Simulation summary

Task: estimate the transition-state theory on HSE06-D3(BJ)//r2SCAN+rVV10 result for the reaction O-[C8H11O2Si]* + Hf(NMe2)4 → O-Hf(NMe2)3* + [C8H11O2Si]NMe2 (Hf(NMe2)4 = tetrakis(dimethylamido)hafnium) at a full inhibitor layer of trimethoxy(phenyl)silane (bound by SiPh(OMe)3 + H* → SiC8H11O2* + CH4O; 2.1 per nm²) on a-SiO2 slab with 4.1 surface OH per nm² (1.45 nm² cell, gas at 10 Pa) (remark: not checked against measurements; one patch of a glass that a learned potential made; the slab has a lower form; with estimated vibrations).
Answer: log10 of the rate constant of the reaction from the adsorbed state in s⁻¹ (250 °C) -9.5

Q: What does transition-state theory on optB88-vdW//r2SCAN+rVV10 give for the reaction [CH3S]* + Hf(NMe2)4 → NMe2* + [CH3S]Hf(NMe2)3 (Hf(NMe2)4 = tetrakis(dimethylamido)hafnium) at a full inhibitor layer of methanethiol (bound by MeSH + OH* → CH3S* + H2O; 3.3 per nm²) on a-HfO2 slab with 6.7 surface OH per nm² (1.19 nm² cell, gas at 10 Pa) (remark: not checked against measurements; from a constrained structure, not a true saddle; one patch of a glass that a learned potential made; the products lie above the transition state; with estimated vibrations)?
A: The log10 of the rate constant of the reaction from the adsorbed state in s⁻¹ (250 °C) is 5.8.

Task: estimate the transition-state theory on rev-vdW-DF2//r2SCAN+rVV10 result for the reaction N-[C2H6ClSi]* + Ru(EtCp)2 → N-Ru(EtCp)* + [C2H6ClSi]EtCp (Ru(EtCp)2 = bis(ethylcyclopentadienyl)ruthenium) at a full inhibitor layer of dichlorodimethylsilane (bound by SiMe2Cl2 + H* → SiC2H6Cl* + HCl; 2.6 per nm²), less one molecule per cell, on amorphous Si3N4 with surface densities of 4.3 NH2 and 4.3 NH per nm² (1.16 nm² cell, gas at 10 Pa) (remark: not checked against measurements; from a constrained structure, not a true saddle; its edge-sharing tetrahedra may be unusually reactive; one patch of a glass that a learned potential made; the slab has a lower form; with estimated vibrations).
Answer: log10 of the rate constant of the reaction from the adsorbed state in s⁻¹ (250 °C) -43.0

Task: estimate the transition-state theory on optB88-vdW//r2SCAN+rVV10 result for the reaction O-[C4H12NSi]* + MoCp2H2 → O-MoH(C5H5)2* + [C4H12NSi]H (MoCp2H2 = bis(cyclopentadienyl)dihydridomolybdenum) at a full inhibitor layer of bis(dimethylamino)dimethylsilane (bound by SiMe2(NMe2)2 + H* → SiC4H12N* + C2H7N; 1.8 per nm²), less one molecule per cell, on a-Al2O3 slab with 7.2 surface OH per nm² (1.11 nm² cell, gas at 10 Pa) (remark: not checked against measurements; from a constrained structure, not a true saddle; one patch of a glass that a learned potential made; the slab has a lower form; with estimated vibrations).
Answer: log10 of the rate constant of the reaction from the adsorbed state in s⁻¹ (250 °C) -16.8

Q: What does transition-state theory on optB88-vdW//r2SCAN+rVV10 give for the reaction Ta(NtBu)(NMe2)3 → Ta(NtBu)(NMe2)2* + NMe2* (Ta(NtBu)(NMe2)3 = (tert-butylimido)tris(dimethylamido)tantalum) at a full inhibitor layer of butanethiol (bound by BuSH → C4H9* + S* + ½ H2; 2.7 per nm²) on clean (110) facet of W (1.48 nm² cell, gas at 10 Pa) (remark: not checked against measurements; the inhibitors move aside, over an unknown barrier; with estimated vibrations)?
A: The log10 of the rate constant of the reaction from the adsorbed state in s⁻¹ (250 °C) is 0.1.